{"formula": "wurtzite-derived magnesium germanium nitride", "case": "Be_Ge center, 1-in-8 replacement", "xc": "r²SCAN", "lattice parameter a [Å]": 5.513, "cell parameter along the b axis [Å]": 6.536, "c lattice constant [Å]": 5.149, "average of the 4 shortest interatomic distances from the doping site [Å]": 1.768, "relative change in volume per atom [%]": -1.183}
{"formula": "Ag3O4", "case": "(010) film, about 9 Å thick", "xc": "r²SCAN", "work function Φ [eV]": 6.22}
{"formula": "PtPdCu2(110) surface", "sg": "Fm-3m, No. 225", "case": "film thickness 4.2 Å", "xc": "HSE06", "work function Φ [eV]": 5.19}
{"formula": "CePtBi", "sg": "F-43m", "case": "(110) surface, 9.6 Å film", "xc": "LDA", "remark": "doubtful: it includes the strain energy of another functional's geometry", "specific surface energy [J/m2]": 1.13}
{"formula": "NdCuAl3(100) surface", "sg": "I4mm, No. 107", "case": "film thickness 6.3 Å", "xc": "MACE-MPA-0 (machine-learned potential)", "specific surface energy [J/m2]": 1.23}
{"formula": "Sr2CuFeO3S(100) surface", "sg": "P4/nmm, No. 129", "case": "film thickness 5.8 Å", "xc": "r²SCAN", "mean nearest-neighbour distance [Å]": 2.142, "slab thickness d between the centres of the outermost atoms [Å]": 4.375, "separation of the closest pair of atoms [Å]": 1.838}
{"formula": "Ag2Al(100) surface", "sg": "C2/c, No. 15", "case": "film thickness 14.2 Å", "xc": "PET-MAD-S 1.6 (machine-learned potential)", "specific surface energy [J/m2]": 1.12}
{"formula": "Mg3Cu2Zn2P4", "sg": "P-3m1", "case": "S substituting for P (3-fold site), 1 in 12", "xc": "r²SCAN", "near-Fermi-level density of states (DOS, window half-width ≈ 0.4 eV) [states/eV per atom]": 0.144}
{"formula": "TiNb4WC4", "sg": "P-1", "case": "neutral Nb vacancy (site 1 of 2), 30-atom cell", "xc": "r²SCAN", "average nearest-neighbor outward relaxation at the defect site [Å]": 0.004, "maximum atomic displacement in the host lattice [Å]": 0.088}
{"formula": "MgZnGeSi2O8", "sg": "Cm", "xc": "PBEsol", "average volume per atom [Å^3/atom]": 10.7}
{"formula": "Y4Rh3Au", "sg": "P4/mmm", "case": "neutral Rh vacancy (site 1 of 2), 32-atom cell, from the pure elements", "xc": "vdW-DF2", "remark": "doubtful: it includes the strain energy of another functional's geometry", "defect formation energy [eV]": 1.91}
{"formula": "ScPd5Sb", "sg": "P4/mmm, No. 123", "case": "neutral Sc_Pd center (10-fold site), vs. pure elements, 28 atoms/cell", "xc": "PET-MAD-S 1.6 (machine-learned potential)", "defect formation energy [eV]": 0.03}
{"formula": "Ti2MoAl3(100) surface", "sg": "Cmmm, No. 65", "case": "film thickness 8.1 Å", "xc": "v2-sregTM", "theoretical energy gap [eV]": 0.00}
{"formula": "CaPd2Au4(101) surface", "sg": "I4/mmm, No. 139", "case": "film thickness 4.2 Å", "xc": "HSE06", "remark": "doubtful: it includes the strain energy of another functional's geometry", "specific surface energy [J/m2]": 1.10}
{"formula": "fluorite-type PtSn2", "sg": "Fm-3m", "case": "V substituting for Pt, 1 in 8", "xc": "HSE06", "near-Fermi-level density of states (DOS, window half-width ≈ 0.4 eV) [states/eV per atom]": 0.245, "electron spin polarization in an energy window around E_F [%]": 2.43, "total spin magnetic moment of the cell [Bohr magnetons]": 2.525, "maximum site-projected spin moment [Bohr magnetons]": 2.472}
{"formula": "HgCoC4N4S4", "sg": "I-4, No. 82", "xc": "PBEsol+SOC", "maximum site-projected spin moment [Bohr magnetons]": 2.434, "largest single-atom μ_orb (magnitude) [Bohr magnetons]": 0.132}
{"formula": "TaMo3S7Se", "sg": "P3m1", "case": "Cl substituting for Se, 1 in 4", "xc": "BEEF-vdW", "remark": "doubtful: it includes the strain energy of another functional's geometry", "ΔE_sub [eV]": 0.57}
{"formula": "AgInGeS4", "sg": "I-4, No. 82", "xc": "HISS", "theoretical maximum bandgap in the neighbourhood of the Fermi energy [eV]": 3.244, "theoretical energy gap between occupied and unoccupied states [eV]": 3.244}
{"formula": "Cu2ZnBr4", "sg": "I-42m, No. 121", "xc": "MACE-MPA-0 (machine-learned potential)", "c44 [GPa]": 14.42, "Poisson's ratio (Voigt–Reuss–Hill average)": 0.263, "isotropic aggregate V_P [km/s]": 2.704, "transverse acoustic velocity v_T in polycrystalline form [km/s]": 1.535, "Debye temperature from elastic constants [K]": 169.1}
{"formula": "Ta6Mo", "case": "slab cut parallel to the (10-11) plane, slab thickness ca. 8 Å, Miller indices {653} in the underlying cubic lattice, V substitution at the outermost Ta positions", "xc": "PBEsol", "work function Φ [eV]": 4.13}
{"formula": "BaPb3(0001) surface", "sg": "R-3m, No. 166", "case": "film thickness 14.3 Å", "xc": "MACE-MPA-0 (machine-learned potential)", "specific surface energy [J/m2]": 0.31}
{"formula": "Ag25Ge2", "sg": "Immm", "case": "close pair", "xc": "HSE06", "remark": "doubtful", "near-Fermi-level density of states (DOS, window half-width ≈ 0.4 eV) [states/eV per atom]": 0.196}
{"formula": "Sc2Zn2Al", "sg": "P4/mbm", "xc": "PET-OMAD-S (machine-learned potential)", "incompressibility [GPa]": 80}
{"formula": "Ag2SbS3(100) surface", "sg": "Imm2, No. 44", "case": "film thickness 9.2 Å", "xc": "r2SCAN+SOC", "ionization potential (IP) [eV]": 5.73}
{"formula": "BaY2NiO5(100) surface", "sg": "Immm, No. 71", "case": "film thickness 7.5 Å", "xc": "HSE06", "remark": "not the ground state", "mean nearest-neighbour distance [Å]": 2.178, "slab thickness d between the centres of the outermost atoms [Å]": 6.215, "separation of the closest pair of atoms [Å]": 1.940}
{"formula": "Sc2InN3", "sg": "C2/c", "case": "(010) surface, 14.4 Å film", "xc": "CHGNet 0.3.0 (machine-learned potential)", "specific surface energy [J/m2]": 0.94}
{"formula": "Sc5HfZn6", "case": "slab cut parallel to the (010) plane, t_film ≈ 14 Å, surface ∥ parent {110}_cubic", "xc": "vdW-DF", "work function Φ [eV]": 2.96}
{"formula": "Ta5Al3", "sg": "Fmmm, No. 69", "case": "Sn_Ta center (14-fold site), 1-in-20 replacement", "xc": "HSE06", "near-Fermi-level density of states (DOS, window half-width ≈ 0.4 eV) [states/eV per atom]": 0.345}
{"formula": "LiLaPtSn", "sg": "F-43m, No. 216", "case": "Au_Pt center, 1-in-8 replacement", "xc": "rev-vdW-DF2", "remark": "doubtful: it includes the strain energy of another functional's geometry", "ΔE_sub [eV]": 0.96}
{"formula": "BaSrSi3", "sg": "Amm2, No. 38", "xc": "HSE06", "near-Fermi-level density of states (DOS, window half-width ≈ 0.4 eV) [states/eV per atom]": 0.380}
{"formula": "H2CuSeO5", "sg": "P-1, No. 2", "case": "F_O center (site 5 of 5), 1-in-20 replacement", "xc": "DD-r2SCANH", "remark": "doubtful", "theoretical maximum bandgap in the neighbourhood of the Fermi energy [eV]": 3.202}
{"formula": "Rb2CaCl2I2(100) surface", "sg": "I4/mmm, No. 139", "case": "film thickness 8.0 Å", "xc": "HSE06", "theoretical energy gap [eV]": 4.40}